Calculated properties

Ce-substituted InGaZnO₄ (R3m, 11.1% of the Zn sublattice, 1.4×10²¹ cm⁻³), charge-neutral periodic doped supercell, Ga and Zn in different crystal layers, at the pristine r2SCAN lattice parameters by r2SCAN meta-GGA (remark: not checked against measurements) -> ⟨Δa/a⟩ expected on full cell relaxation 0.841 %, fractional change in the c lattice constant if the supercell were relaxed 1.580 %, in-plane lattice strain (⊥ c) on relaxing the cell 0.471 %, ratio of linear lattice strain to dopant concentration, ε/N 6.17 Å3, calculated bandgap shift caused solely by the dopants' lattice strain -0.116 eV
4H-SiC [P63mc], Cl on C's site next to interstitial C, on the hexagonal site of C, net spin 0 μB at charge +1 and 1 μB at charge 0, in a metastable form at charge +1 by HISS (remark: it has rearranged away from the named sites; such values missed their lab check) -> E(q = +1, R_eq of q = 0) − E(q = +1, R_eq of q = +1) 0.57 eV, Huang–Rhys factor S for relaxation in charge state +1 from the geometry of charge state 0 8.6, effective harmonic phonon energy of the q = +1 potential energy curve in the +1/0 configuration coordinate diagram 61 meV, E(q = 0, R_eq of q = +1) − E(q = 0, R_eq of q = 0) 0.56 eV, Huang–Rhys factor S for relaxation in charge state 0 from the geometry of charge state +1 8.1, effective harmonic phonon energy of the q = 0 potential energy curve in the +1/0 configuration coordinate diagram 63 meV
near-interfacial V_O defect with one S atom added, a-HfO₂ on a-InGaZnO₄, in the amorphous HfO₂, 5.7 Å away from interface 1 by HSE06 hybrid DFT (remark: one site in one model; the passivant doesn't stay bonded at the defect; its depth differs with its charge; this method missed its lab check) -> isotropic part of the 33S hyperfine tensor at the atom with the largest spin, charge state +3 12.7 MHz
α-cristobalite SiO2(101) with 4.9 single silanols per nm², reaction O-Sb(OEt)2* → O-Sb(OH)(OEt)* + CH2=CH2 (alkene elimination; following O-H* + Sb(OEt)3 → O-Sb(OEt)2* + EtOH; the grafted Sb is bonded to one O of the surface), 1.63 nm² cell by RPBE//r2SCAN+rVV10 (remark: not checked against measurements) -> reaction energy with products at infinite separation 0.54 eV, reaction energy to the separated products at the best site found 0.23 eV, surface reaction energy excluding product desorption 0.53 eV, energy needed to release the adsorbed product into the gas phase 0.01 eV